r²SCAN gives rhombohedral YMg3Rh8 in R3m a 4d-projected local density of states at the Fermi level per eV per yttrium atom of 0.17 and a 4d-projected local density of states at the Fermi level per eV per rhodium atom of 1.04.

r²SCAN predicts that Zr3ZnIn in P21/m has a 4d-projected local density of states at the Fermi level per eV per zirconium atom of 0.78, a 3d-projected local density of states at the Fermi level per eV per zinc atom of 0.012, a 5s-projected local density of states at the Fermi level per eV per indium atom of 0.025 and a 5p-projected local density of states at the Fermi level per eV per indium atom of 0.19.

r²SCAN predicts that monoclinic Pt3Bi2Te2 in C2/m has a 5d-projected local density of states at the Fermi level per eV per platinum atom of 0.39, a 6s-projected local density of states at the Fermi level per eV per bismuth atom of 0.060, a 6p-projected local density of states at the Fermi level per eV per bismuth atom of 0.45, a 5s-projected local density of states at the Fermi level per eV per tellurium atom of 0.043 and a 5p-projected local density of states at the Fermi level per eV per tellurium atom of 0.54.

r²SCAN+rVV10 predicts that hexagonal Y6ZnBi2 in P-62m has a 4d-projected local density of states at the Fermi level per eV per yttrium atom of 0.50, a 3d-projected local density of states at the Fermi level per eV per zinc atom of 0.010, a 6s-projected local density of states at the Fermi level per eV per bismuth atom of 0.003 and a 6p-projected local density of states at the Fermi level per eV per bismuth atom of 0.065.

r²SCAN+U predicts that monoclinic RaCuOsO5 in C2/c has a 6d-projected local density of states at the Fermi level per eV per radium atom of 0.033, a 3d-projected local density of states at the Fermi level per eV per copper atom of 0.13, a 5d-projected local density of states at the Fermi level per eV per osmium atom of 0.62 and a 2p-projected local density of states at the Fermi level per eV per oxygen atom of 0.14.

r²SCAN gives tetragonal La2Ni3CuAs4 in P-4m2 a 5d-projected local density of states at the Fermi level per eV per lanthanum atom of 0.25, a 4f-projected local density of states at the Fermi level per eV per lanthanum atom of 0.080, a 3d-projected local density of states at the Fermi level per eV per nickel atom of 0.45, a 3d-projected local density of states at the Fermi level per eV per copper atom of 0.10, a 4s-projected local density of states at the Fermi level per eV per arsenic atom of 0.020 and a 4p-projected local density of states at the Fermi level per eV per arsenic atom of 0.23.

r²SCAN gives CaPd2Sn2 in P4/nmm a 3d-projected local density of states at the Fermi level per eV per calcium atom of 0.37, a 4d-projected local density of states at the Fermi level per eV per palladium atom of 0.24, a 5s-projected local density of states at the Fermi level per eV per tin atom of 0.053 and a 5p-projected local density of states at the Fermi level per eV per tin atom of 0.52.

r²SCAN predicts that monoclinic Hf4RhPd3 in Pm has a 5d-projected local density of states at the Fermi level per eV per hafnium atom of 0.94, a 4d-projected local density of states at the Fermi level per eV per rhodium atom of 0.19 and a 4d-projected local density of states at the Fermi level per eV per palladium atom of 0.13.

r²SCAN+rVV10 predicts that monoclinic Co2TaTe6 in C2/m has a 3d-projected local density of states at the Fermi level per eV per cobalt atom of 0.26, a 5d-projected local density of states at the Fermi level per eV per tantalum atom of 0.14, a 5s-projected local density of states at the Fermi level per eV per tellurium atom of 0.004 and a 5p-projected local density of states at the Fermi level per eV per tellurium atom of 0.20.

r²SCAN predicts that monoclinic Hf8MnCo2 in C2/m has a 5d-projected local density of states at the Fermi level per eV per hafnium atom of 0.62, a 3d-projected local density of states at the Fermi level per eV per manganese atom of 0.49 and a 3d-projected local density of states at the Fermi level per eV per cobalt atom of 0.57.

r²SCAN gives Ba5SrPd4 in C2/m a 5d-projected local density of states at the Fermi level per eV per barium atom of 0.53, a 4d-projected local density of states at the Fermi level per eV per strontium atom of 0.25 and a 4d-projected local density of states at the Fermi level per eV per palladium atom of 0.032.

r²SCAN predicts that tetragonal VCuGa in I4mm has a 3d-projected local density of states at the Fermi level per eV per vanadium atom of 0.79, a 3d-projected local density of states at the Fermi level per eV per copper atom of 0.085, a 4s-projected local density of states at the Fermi level per eV per gallium atom of 0.040 and a 4p-projected local density of states at the Fermi level per eV per gallium atom of 0.20.

r²SCAN gives rhombohedral RhTi3Se6 in R-3 a 4d-projected local density of states at the Fermi level per eV per rhodium atom of 1.12, a 3d-projected local density of states at the Fermi level per eV per titanium atom of 1.06 and a 4p-projected local density of states at the Fermi level per eV per selenium atom of 0.19.

r²SCAN gives Na2NiH5 in P4/mmm a 3d-projected local density of states at the Fermi level per eV per nickel atom of 0.25 and a 1s-projected local density of states at the Fermi level per eV per hydrogen atom of 0.055.

r²SCAN gives Ac2Sc2Ge2C in I4/mmm a 6d-projected local density of states at the Fermi level per eV per actinium atom of 0.12, a 5f-projected local density of states at the Fermi level per eV per actinium atom of 0.016, a 3d-projected local density of states at the Fermi level per eV per scandium atom of 0.065, a 4s-projected local density of states at the Fermi level per eV per germanium atom of 0.001, a 4p-projected local density of states at the Fermi level per eV per germanium atom of 0.029 and a 2p-projected local density of states at the Fermi level per eV per carbon atom of 0.029.

r²SCAN gives monoclinic Ti8WGa2 in C2/m a 3d-projected local density of states at the Fermi level per eV per titanium atom of 0.88, a 5d-projected local density of states at the Fermi level per eV per tungsten atom of 0.35, a 4s-projected local density of states at the Fermi level per eV per gallium atom of 0.020 and a 4p-projected local density of states at the Fermi level per eV per gallium atom of 0.40.